Calculated properties

- ordered InSe0.5S0.5, two-dimensional crystal, uniaxially strained in-plane by +1%, normal to a shortest lattice vector: MACE-MPA-0 (machine-learned potential) lowest q = 0 optical phonon frequency ν_opt (minus sign if imaginary) 42.32 1/cm
- ZnAl2S4 (Fd-3m): vdW-DF-cx lowest q = 0 optical phonon frequency ν_opt (minus sign if imaginary) 112.6 1/cm